At the HSE06 level, Si on Ga's site with added H near the interface of Al2O3 on cation-terminated In0.5Ga0.5As(001) (d = 3.7 Å into In0.5Ga0.5As, measured from interface 1 (Al2O3 on the upper, cation-terminated (001) face of In0.5Ga0.5As)) (remark: one site in one model; the passivant doesn't stay bonded at the defect; includes a wider rearrangement of the stack; not checked against measurements) shows a H binding energy (positive if bound) relative to interstitial H 7.3 Å into In0.5Ga0.5As, Fermi level at the In0.5Ga0.5As VBM of 0.29 eV and a dissociation energy to interstitial H 7.3 Å inside the In0.5Ga0.5As, Fermi level at the middle of the In0.5Ga0.5As band gap of 0.29 eV.